PBEsol gives Mg-doped wurtzite ZnO with Mg on 66.7% of cation sites ((0001) film, εxx = εyy = -2%, single SQS cell (Mg₃₂Zn₁₆O₄₈)) (remark: not checked against measurements) a c-axis longitudinal speed of sound under open-circuit conditions of 7.69 km s⁻¹.
r²SCAN gives wurtzite GaN co-doped with Zn (16.7% of cation sites) and Ge (16.7% of cation sites) (relaxed lattice parameters and positions (zero stress), one Ga₃₂Zn₈Ge₈N₄₈ SQS, no configurational averaging) (remark: not checked against measurements) a c-axis longitudinal speed of sound under open-circuit conditions of 7.92 km s⁻¹.
LDA gives wurtzite AlN with La on 33.3% of the cation sites ((0001) film at +2% biaxial strain, one quasi-random Al32La16N48 cell) (remark: not checked against measurements) a c-axis longitudinal speed of sound under open-circuit conditions of 6.96 km s⁻¹.
PBEsol gives B-doped wurtzite Ga₀.₇₅Sc₀.₂₅N with B on 16.7% of cation sites (relaxed lattice parameters and positions (zero stress), one Ga₂₈Sc₁₂B₈N₄₈ SQS, no configurational averaging) (remark: not checked against measurements) a c-axis longitudinal speed of sound under open-circuit conditions of 7.37 km s⁻¹.
r²SCAN+rVV10 predicts that wurtzite-type ZnO containing Hf at 2.08% of cation sites and charge-balancing cation vacancies at 2.08% of cation sites (relaxed lattice parameters and positions (zero stress), one Zn₄₆HfO₄₈ SQS, no configurational averaging) (remark: not checked against measurements) has a c-axis longitudinal speed of sound under open-circuit conditions of 6.05 km s⁻¹.
r²SCAN gives wurtzite AlN with Mg on 8.33% of the cation sites and Si on 8.33% of the cation sites ((0001) film at +1% biaxial strain, one quasi-random Al40Mg4Si4N48 cell) (remark: not checked against measurements) a c-axis longitudinal speed of sound under open-circuit conditions of 10.70 km s⁻¹.
PBEsol gives wurtzite AlN with Sr on 4.17% of the cation sites and Hf on 4.17% of the cation sites (stress-free, one quasi-random Al44Sr2Hf2N48 cell) a c-axis longitudinal speed of sound under open-circuit conditions of 9.39 km s⁻¹.
PBEsol gives wurtzite AlN co-doped with B (4.17% of cation sites) and La (4.17% of cation sites) (relaxed lattice parameters and positions (zero stress), one Al₄₄B₂La₂N₄₈ SQS, no configurational averaging) a c-axis longitudinal speed of sound under open-circuit conditions of 10.18 km s⁻¹.
r²SCAN+rVV10 predicts that wurtzite AlN co-doped with Mg (12.5% of cation sites) and Ge (12.5% of cation sites) (relaxed lattice parameters and positions (zero stress), one Al₃₆Mg₆Ge₆N₄₈ SQS, no configurational averaging) has a c-axis longitudinal speed of sound under open-circuit conditions of 10.19 km s⁻¹.
r²SCAN+rVV10 gives wurtzite-type Al₀.₆₇Sc₀.₃₃N containing Ti at 18.8% of cation sites and charge-balancing cation vacancies at 6.25% of cation sites (relaxed lattice parameters and positions (zero stress), one Al₂₀Sc₁₆Ti₉N₄₈ SQS, no configurational averaging) a c-axis longitudinal speed of sound under open-circuit conditions of 7.77 km s⁻¹.
PBEsol predicts that wurtzite AlN co-doped with Li (12.5% of cation sites) and Si (25% of cation sites) (relaxed lattice parameters and positions (zero stress), one Al₃₀Si₁₂Li₆N₄₈ SQS, no configurational averaging) has a c-axis longitudinal speed of sound under open-circuit conditions of 10.52 km s⁻¹.
r²SCAN+rVV10 predicts that Y-doped wurtzite Ga₀.₇₅Sc₀.₂₅N with Y on 16.7% of cation sites (relaxed lattice parameters and positions (zero stress), one Ga₂₈Sc₁₂Y₈N₄₈ SQS, no configurational averaging) (remark: not checked against measurements) has a c-axis longitudinal speed of sound under open-circuit conditions of 6.61 km s⁻¹.
PBEsol predicts that wurtzite AlN co-doped with Zn (12.5% of cation sites) and Hf (12.5% of cation sites) (relaxed lattice parameters and positions (zero stress), one Al₃₆Zn₆Hf₆N₄₈ SQS, no configurational averaging) has a c-axis longitudinal speed of sound under open-circuit conditions of 7.78 km s⁻¹.
HSE06 predicts that Mg-doped wurtzite ZnS with Mg on 8.33% of cation sites (relaxed lattice parameters and positions (zero stress), one Zn₄₄Mg₄S₄₈ SQS, no configurational averaging) (remark: not checked against measurements) has a c-axis longitudinal speed of sound under open-circuit conditions of 5.96 km s⁻¹.
LDA gives Er-doped wurtzite GaN with Er on 50% of cation sites (relaxed lattice parameters and positions (zero stress), one Ga₂₄Er₂₄N₄₈ SQS, no configurational averaging) (remark: not checked against measurements) a c-axis longitudinal speed of sound under open-circuit conditions of 5.11 km s⁻¹.
r²SCAN+rVV10 gives GaN (wurtzite) ((0001)-oriented film, -1% biaxial strain) (remark: not checked against measurements) a c-axis longitudinal speed of sound under open-circuit conditions of 8.31 km s⁻¹.
r²SCAN+rVV10 gives wurtzite GaN with Sr on 25% of the cation sites and Ge on 25% of the cation sites (stress-free, one quasi-random Ga24Sr12Ge12N48 cell) (remark: not checked against measurements; the gap is narrow, which makes responses unsure) a c-axis longitudinal speed of sound under open-circuit conditions of 6.47 km s⁻¹.
PBEsol gives wurtzite AlN with 25% Y on the cation sublattice, the Y atoms occupying only every other basal plane (Al₃₆Y₁₂N₄₈ supercell, cell shape and volume relaxed to zero stress) a c-axis longitudinal speed of sound under open-circuit conditions of 8.47 km s⁻¹.
LDA gives wurtzite AlN with Lu on 16.7% of the cation sites ((0001) film at +1% biaxial strain, one quasi-random Al40Lu8N48 cell) (remark: not checked against measurements) a c-axis longitudinal speed of sound under open-circuit conditions of 7.90 km s⁻¹.
LDA gives wurtzite-type Al₀.₆₇Sc₀.₃₃N containing Ge at 6.25% of cation sites and charge-balancing cation vacancies at 2.08% of cation sites (relaxed lattice parameters and positions (zero stress), one Al₂₈Sc₁₆Ge₃N₄₈ SQS, no configurational averaging) a c-axis longitudinal speed of sound under open-circuit conditions of 8.25 km s⁻¹.
r²SCAN predicts that Sc-doped wurtzite AlN with Sc on 41.7% of cation sites ((0001) film, εxx = εyy = +2%, single SQS cell (Al₂₈Sc₂₀N₄₈)) (remark: not checked against measurements) has a c-axis longitudinal speed of sound under open-circuit conditions of 8.09 km s⁻¹.
LDA gives wurtzite GaN co-doped with Zn (8.33% of cation sites) and Zr (8.33% of cation sites) ((0001) film, εxx = εyy = -2%, single SQS cell (Ga₄₀Zn₄Zr₄N₄₈)) (remark: not checked against measurements) a c-axis longitudinal speed of sound under open-circuit conditions of 7.80 km s⁻¹.
PBEsol gives Al-doped wurtzite Ga₀.₇₅Sc₀.₂₅N with Al on 16.7% of cation sites (relaxed lattice parameters and positions (zero stress), one Ga₂₈Sc₁₂Al₈N₄₈ SQS, no configurational averaging) (remark: not checked against measurements) a c-axis longitudinal speed of sound under open-circuit conditions of 7.45 km s⁻¹.
r²SCAN+rVV10 predicts that wurtzite Al0.67Sc0.33N with Ca on 2.08% of the cation sites and Si on 2.08% of the cation sites (stress-free, one quasi-random Al30Sc16SiCaN48 cell) has a c-axis longitudinal speed of sound under open-circuit conditions of 8.80 km s⁻¹.